DFT results

1. TaSiC2 (space group P3m1), (0001) in-plane biaxial strain of +1%: DFT (PBE) lattice constant a 3.254 Å, lattice parameter c 16.48 Å, crystal density 7.687 g/cm³, mean nearest-neighbour distance 1.973 Å, d_min(Ta–first shell) 2.050 Å, maximum first-shell bond length around tantalum 2.165 Å
2. Mg2Cd2HgSe5 (space group P3m1): DFT (PBE) lattice constant a 4.350 Å, lattice parameter c 35.23 Å, crystal density 4.999 g/cm³, mean nearest-neighbour distance 2.643 Å, d_min(Se–first shell) 2.596 Å, maximum first-shell bond length around selenium 2.714 Å
3. ordered Hf0.75Ti0.25N (space group P2_1/m): DFT (PBEsol) lattice constant a 6.257 Å, cell length b 3.139 Å, lattice parameter c 8.873 Å, crystal density 12.18 g/cm³, mean nearest-neighbour distance 2.179 Å, angle β between the conventional lattice vectors a and c 90.15 degrees
4. Ir5PdGe2Si (space group Amm2), under 3 GPa pressure: DFT (PBEsol) lattice constant a 3.698 Å, cell length b 11.07 Å, lattice parameter c 6.265 Å, crystal density 16.07 g/cm³, mean nearest-neighbour distance 2.423 Å, mean distance between the Ir site and its first-shell neighbors 2.646 Å
5. cubic SrSnO3 (space group Pm-3m): DFT (PBEsol) lattice constant a 4.055 Å, crystal density 6.333 g/cm³, mean nearest-neighbour distance 2.196 Å [measured: SrSnO3 (orthorhombic, Pnma): density 6.56 g/cm³ (powder, X-ray density)]
6. ordered Sn0.25Si0.75O2 (space group C2/m): DFT (PBE) lattice constant a 8.666 Å, cell length b 5.712 Å, lattice parameter c 4.399 Å, crystal density 5.050 g/cm³, mean nearest-neighbour distance 1.818 Å, angle β between the conventional lattice vectors a and c 91.74 degrees
7. CuPt-ordered GaAlAs2 (space group R3m), at 1.5 GPa: DFT (PBE) lattice constant a 4.030 Å, lattice parameter c 19.73 Å, crystal density 4.425 g/cm³, mean nearest-neighbour distance 2.466 Å, d_min(Al–first shell) 2.463 Å, maximum first-shell bond length around aluminum 2.465 Å
8. SnSSe (space group P3m1), ordered P3m1 structure with 20% unlike-atom pairs: PBE+D3(BJ) lattice constant a 3.749 Å, lattice parameter c 29.47 Å, crystal density 5.316 g/cm³, mean nearest-neighbour distance 2.650 Å